First-principles data

compound & symmetry & system & method & energy difference ΔE with respect to the unstrained lattice [meV per atom] & uniaxial stress (tension positive) [GPa] \\
\hline
monoclinic Na3Ag2Cl5 & C2/m & -0.75% uniaxial deformation along [001] & PBE & 0.174 & -0.201 \\